With r2SCAN+rVV10, we obtain for the reaction Ta(NMe2)5 → C10H29N5Ta* + H* (by C-H scission; Ta(NMe2)5 = pentakis(dimethylamido)tantalum) at a full inhibitor layer of bis(dimethylamino)dimethylsilane (bound by SiMe2(NMe2)2 → SiC6H17N2* + ½ H2; 1.9 per nm²) on Ru(0001) (clean surface) (supercell area of 1.57 nm²) (remark: an unconfirmed saddle; the inhibitors move aside, over an unknown barrier) a Bader charge of the reacting Ru atom at the transition state of -0.07 e, a Bader charge of the reacting C atom at the transition state of 0.57 e and a Bader charge of the reacting H atom at the transition state of -0.22 e.
Calculations on the reaction MoF6 → MoF5* + F* on model ruthenium native oxide, disordered RuO2 on Ru(0001), OH density 3.8 per nm² (supercell area of 1.57 nm²) with r2SCAN+rVV10 (remark: a structure isn't fully relaxed; one patch of a glass that a learned potential made; the saddle may be that of another motion) yield a Bader charge of the reacting Ru atom at the transition state of 1.43 e, a Bader charge of the reacting Mo atom at the transition state of 3.12 e and a Bader charge of the reacting F atom at the transition state of -0.62 e.